compound & symmetry & case & functional & theoretical minimum direct band gap [eV] \\
\hline
AcCuOTe & P4/nmm, no. 129 & (001) biaxial strain, ε = +1% & TM & 1.021 \\
InAl$_4$P$_4$As & R3m, no. 160 & ε_[1$\bar{1}$00] = +1%, uniaxial & AM05 & 1.975 \\